Calculated properties

monoclinic GaAl₇N₈ (Cm, no. 8), Mo-for-Al substitution, atomically ordered alloy, substitution at the 4b Wyckoff site, 4 neighbouring N atoms, average site–N distance 1.89 Å by DFT (r2SCAN) (remark: this charge state isn't settled) → dNN(Mo–N) at q = 0 2.05 Å, off-center displacement of Mo (charge state 0) 0.12 Å, dNN(Mo–N) at q = -1 2.08 Å, off-center displacement of Mo (charge state -1) 0.18 Å
aluminum nitride, Mo interstitial defect by DD-RSH-CAM → dNN(Mo–N) at q = +3 2.04 Å, dNN(Mo–N) at q = +2 2.06 Å, dNN(Mo–N) at q = +1 2.17 Å, dNN(Mo–N) at q = 0 2.20 Å
monoclinic YAl₃N₄ (Cm, no. 8), Mo-for-Y substitution, ordered alloy by DFT (r2SCAN) → dNN(Mo–N) at q = +3 1.83 Å, off-center displacement of Mo (charge state +3) 0.04 Å, dNN(Mo–N) at q = +1 1.98 Å, off-center displacement of Mo (charge state +1) 0.12 Å